| Formula | Space group | Theory | Remark | Formation enthalpy [eV per atom] |
|---|---|---|---|---|
| BaPbRu2O6 | I-42m | PBE | - | -1.35 |
| CrMoN$_2$ | P$\bar{3}$m1, No. 164 | PBE | doubtful | -0.42 |